{"compound": "C2H2(ads) → 2 CH(ads) on Rh(111) with 4.0 preadsorbed C atoms per nm²", "system": "1.01 nm² cell", "method": "rev-vdW-DF2", "remark": "this method missed its lab check on clean surfaces' barriers; the barrier may be far too high, as the top wasn't joined to the reactant; any barrier to entering the layer is left out; no saddle, as the path falls straight to the products", "maximum energy along the proposed reaction path, relative to the gas-phase reactant [eV]": -1.80}
{"compound": "*SiH2(CH3)2 → *SiH(CH3)2 + *H over Ru(0001)", "method": "optB88-vdW//rev-vdW-DF2", "remark": "the same calculation in rev-vdW-DF2 missed its lab check; it probably has a faster way to split; no saddle was found on the path; a reactant or product has no intact minimum", "maximum energy along the proposed reaction path, relative to the gas-phase reactant [eV]": -2.32}